Simulation summary

Formula & Symmetry & Case & Theory & Defect formation energy [eV] \\
\hline
Sc6Cu2O & P2_1/c, No. 14 & neutral vacancy on the O sublattice, 36-atom cell, from the pure elements & r2SCAN+D3(BJ) & 6.95 \\